DFT results

Within optB88-vdW, LaW2Al4 (space group I4/mmm) is found to have a formation energy of -0.21 eV/atom.
Within AM05+SOC, AgCuFe2O4 (space group No. 187) is found to have a net magnetic moment of 0.26 μB/atom.
Within DFT (r2SCAN), Hf3TiC2N2 (space group No. 65) is found to have an electron-phonon coupling constant λ of 0.563 and an electrons' mean free path at 300 K of 7.112 nm.
Within vdW-DF2, Hf2N2AtBr (space group No. 15) is found to have a volume of 25.6 Å³/atom.